Formula	Symmetry	System	Functional	Result
triclinic Pd13S2	P-1, no. 2	(001) surface	RPBE	DFT (RPBE) adsorption energy for H* -0.32 eV
tetragonal NiLaSbO	P4/nmm, no. 129	(110) surface	RPBE	DFT (RPBE) adsorption energy for H* -0.27 eV; DFT (RPBE) adsorption energy for S* -1.313 eV; RPBE adsorption energy of H relative to that of S 1.05 eV
1T-NbTe2	-	(0001) surface	RPBE	DFT (RPBE) adsorption energy for H* 0.77 eV; RPBE E_ad(OH) 1.61 eV; RPBE adsorption energy of H relative to that of OH -0.83 eV
ZrMoP	P-62m	(11-21) surface	RPBE	DFT (RPBE) adsorption energy for H* -1.06 eV; DFT (RPBE) adsorption energy for Cl* -2.37 eV; RPBE adsorption energy of H relative to that of Cl 1.31 eV
monoclinic Mn3VP4	Pm, no. 6	(10-1) surface, slab: large	RPBE	DFT (RPBE) adsorption energy for H* -0.49 eV; DFT (RPBE) adsorption energy for Cl* -1.45 eV; RPBE adsorption energy of H relative to that of Cl 0.96 eV
hexagonal Sn3Ti5	P6_3/mcm, no. 193	-	RPBE	DFT (RPBE) adsorption energy for H* -1.19 eV; RPBE adsorption energy of H relative to that of OH 0.79 eV
Ce2Co15Ga2	R-3m	(0001) surface, slab: large	RPBE	DFT (RPBE) adsorption energy for H* -0.39 eV; DFT (RPBE) adsorption energy for N* -1.43 eV; RPBE adsorption energy of H relative to that of N 1.05 eV
zinc-blende BePo	-	(110) surface	RPBE	DFT (RPBE) adsorption energy for H* 0.76 eV